First-principles data

Q: What does HISS give for the (100) face of Ni3GeSe4 (I-42m) (10.7 Å film) (remark: doubtful: it includes the strain energy of another functional's geometry)?
A: The surface energy σ is 0.5 J m⁻².

Task: estimate the PET-MAD-S 1.6 (machine-learned potential) result for the (100) surface of Cu2SiSe3 (Imm2) (11.7 Å film).
Answer: surface energy σ 0.2 J m⁻²

Task: estimate the DFT (r2SCAN) result for the (11-20) surface of GaAlBi2 (R3m) (6.7 Å film).
Answer: surface energy σ 0.5 J m⁻²

Q: What does DFT-PBEsol give for the (100) face of YPt2Si (Pnma) (3.6 Å film)?
A: The surface energy σ is 1.8 J m⁻².

Q: What does SevenNet-l3i5 (machine-learned potential) give for the (001) face of MoCo2 (Cmcm) (4.1 Å film)?
A: The surface energy σ is 2.5 J m⁻².

In the lab, GaP (F-43m) shows a surface energy of 0.94 J/m² ((110) face, fracture energy, fracture experiments).
Q: What does rSCAN give for the (001) face of rock-salt GaP (Fm-3m) (7.6 Å film) (remark: doubtful: it includes the strain energy of another functional's geometry)?
A: The surface energy σ is 0.5 J m⁻².

Task: estimate the r²SCAN+SOC result for the (101) surface of Mg4AgGa5 (P4/mmm) (8.9 Å film) (remark: doubtful: it includes the strain energy of another functional's geometry).
Answer: surface energy σ 0.8 J m⁻²

Q: What does PET-OMat-S (machine-learned potential) give for the (11-20) face of BaCaS2 (P6_3/mmc) (4.2 Å film)?
A: The surface energy σ is 0.5 J m⁻².

Task: estimate the MACE-MPA-0 (machine-learned potential) result for the (110) surface of Mg2CuAl (P4mm) (8.5 Å film).
Answer: surface energy σ 0.8 J m⁻²

Q: What does PET-OMat-S (machine-learned potential) give for the (001) face of Y4RhNi (C2/c) (7.6 Å film)?
A: The surface energy σ is 1.0 J m⁻².

Task: estimate the hybrid DFT (HSE06) result for the (010) face of Sr2SbSnP (P2_1/m) (13.2 Å film).
Answer: surface energy σ 0.6 J m⁻²

Task: estimate the MACE-MPA-0 (machine-learned potential) result for the (110) face of WNi3Zn2 (P4/mmm) (11.3 Å film).
Answer: surface energy σ 1.9 J m⁻²

Q: What does hybrid DFT (HSE06) give for the (100) surface of PbCdZn2Se4 (I-4) (9.2 Å film)?
A: The surface energy σ is 0.3 J m⁻².

Q: What does DFT (LDA) give for the (110) surface of RuAsSe (P21/c) (8.2 Å film) (remark: doubtful: it includes the strain energy of another functional's geometry)?
A: The surface energy σ is 1.6 J m⁻².

Task: estimate the PET-OMat-S (machine-learned potential) result for the (001) surface of β-BiFeO3 (Pnma) (8.1 Å film) (remark: not the ground state).
Answer: surface energy σ 0.7 J m⁻²

Task: estimate the DFT (LDA) result for the (100) face of CsCuSe (Cmcm) (10.9 Å film) (remark: doubtful: it includes the strain energy of another functional's geometry).
Answer: surface energy σ 0.3 J m⁻²